DFT results

C26H34N2O4 (space group P-1) by r2SCAN + SOC => energy separation of the spin-split valence bands 0.00 meV, VB spin-splitting coefficient α 0.00 eV Å, conduction band spin-splitting energy 0.00 meV, spin-splitting coefficient α for conduction electrons 0.00 eV Å
IrNiHf2 (space group P2_1/m) by r2SCAN => spectral width of the hyperbolic regime 0.00 eV, average interband contribution to Im(ε) in the 800–2500 nm range 44
Cu(PF6)F (space group Imma) by r2SCAN+U => energy above the convex hull 13 meV atom⁻¹, calculated density 3.25 g/cc
LiSrBO3 (space group P21/c) by r2SCAN => DOS effective mass m_d* of the conduction band 0.56 m_e, conduction band effective density of states N_c at 300 K 1.1e+19 cm⁻³, energy separation to the next conduction band 0.99 eV, hole effective mass m_h* 3.5 m_e, effective hole mass for density of states calculations 4.4 m_e, VB effective density of states at 300 K 2.3e+20 cm⁻³
ZrMnRbS3 (space group Cmcm) by HSE06 => calculated E_g 0.00 eV
La2Ni4Si3P (space group P4mm) by r2SCAN => volume 16.0 A^3/atom
UTh3Ca4N8 (space group R-3m) by r2SCAN => saturation magnetisation μ_0M_s 0.075 T, Fermi-level spin polarization 60 %
RhCa3P2 (space group Pnma) by r2SCAN => volume 22.3 A^3/atom
FeH3C4PO4 (space group Cc) by r2SCAN+rVV10 => number of 3p electrons per phosphorus atom in filled states 3.2, P 3p-band center vs. VBM (occupied states) -4.54 eV, number of 2p electrons per oxygen atom in filled states 4.4, O 2p-band center vs. VBM (occupied states) -6.11 eV
Eu5B3O9Cl (space group C222_1), Mössbauer hyperfine parameters of 151Eu by r2SCAN => average isomer shift relative to EuF3 -13.2 mm/s
TaW5Mo2 (space group Pbam) by r2SCAN => CIELAB lightness L* 78, a* 3, b* 0.00, CIELAB chroma C* 3
PtCoW2 (space group I4/mmm) by r2SCAN => average Bader volume of W 14.1 Å^3, average Bader volume of Co 11.1 Å^3, average Bader volume of Pt 17.9 Å^3
RhRuPuLi (space group F-43m) by r2SCAN => reflectivity for light of wavelength 450 nm 58 %, reflectivity for light of wavelength 550 nm 59 %, reflectivity for light of wavelength 633 nm 56 %, reflectivity for light of wavelength 650 nm 55 %
Sr3GaAl3 (space group C2/m) by r2SCAN => bare Drude plasma energy 2.91 eV, smallest principal value of unscreened ħω_p 1.42 eV, lowest bulk plasmon energy 11.12 eV, solar absorptance of an opaque sample 47 %, visible light transmission (VLT) through a 10 nm film 29 %, spectral width of the hyperbolic regime 0.00 eV
Fe3(BO3)F3 (space group P63/m) by r2SCAN+U => volume 11.4 A^3/atom
SrB2Se6 (space group Cmce) by r2SCAN+rVV10 => electron effective mass along c 0.65 m_e, electron effective mass along [100] 0.87 m_e, electron effective mass along b 1.7 m_e